Calculated properties

When the reaction O-Ga(NMe2)2* + NH3 → O-Ga(NH2)(NMe2)* + HNMe2 (co-reactant's ligand exchange; following O-H* + Ga(NMe2)3 → O-Ga(NMe2)2* + HNMe2; the grafted Ga is bonded to one O and one OH of the surface) on α-cristobalite SiO2(101) with 4.9 single silanols per nm² (1.63 nm² cell) is calculated with r²SCAN+rVV10 (remark: this method missed its lab check on barriers; a barrierless path may exist; a higher saddle may lie on the way; the saddle covers only a later part of the step), the activation energy from the adsorbed state is 0.12 eV and the transition state energy ETS referenced to the non-interacting reactants is -0.73 eV.